First-principles data

Calculations on the reaction Hf(NMe2)4 → C8H23HfN4* + H* (by C-H scission; Hf(NMe2)4 = tetrakis(dimethylamido)hafnium) at a full inhibitor layer of benzotriazole (bound by benzotriazole → C6H5N3*; 2.0 per nm²) on pristine W(110) (1.48 nm² cell, gas at 10 Pa) with transition-state theory on optB88-vdW//r2SCAN+rVV10 (remark: not checked against measurements; with estimated vibrations) yield a log10 of the rate constant of the reaction from the adsorbed state in s⁻¹ (250 °C) of 1.5.
Calculations on the reaction BuPO3H2 → C4H10O3P* + H* (by C-H scission; BuPO3H2 = butylphosphonic acid) on pristine Ru(0001) (1.01 nm² cell, gas at 10 Pa) with transition-state theory on optB88-vdW//r2SCAN+rVV10 (remark: r2SCAN+rVV10 missed its lab check on sticking probabilities; crowded by its periodic images; with estimated vibrations) yield a log10 of the rate constant of the reaction from the adsorbed state in s⁻¹ (250 °C) of 5.9.
With transition-state theory on rev-vdW-DF2//r2SCAN+rVV10, we obtain for the reaction [C5H4N]* + Ru(chd)(CO)3 → [C5H4N]Ru(chd)(CO)2* + CO (Ru(chd)(CO)3 = tricarbonyl(1,3-cyclohexadiene)ruthenium) at a full inhibitor layer of pyridine (bound by pyridine → C5H4N* + ½ H2; 4.5 per nm²), less one molecule per cell, on clean TiN (100) facet (1.78 nm² cell, gas at 10 Pa) (remark: not checked against measurements; a spectator ligand has slipped on or left its metal; from a constrained structure, not a true saddle; other bonds change too; with estimated vibrations) a log10 of the rate constant of the reaction from the adsorbed state in s⁻¹ (250 °C) of -14.6.
With transition-state theory on optB88-vdW//r2SCAN+rVV10, we obtain for the reaction Mo(NtBu)2(NMe2)2 → Mo(NtBu)2(NMe2)* + NMe2* (Mo(NtBu)2(NMe2)2 = bis(tert-butylimido)bis(dimethylamido)molybdenum) on pristine Mo(110) (1.54 nm² cell, gas at 10 Pa) (remark: r2SCAN+rVV10 missed its lab check on sticking probabilities; with estimated vibrations) a log10 of the rate constant of the reaction from the adsorbed state in s⁻¹ (250 °C) of 7.2.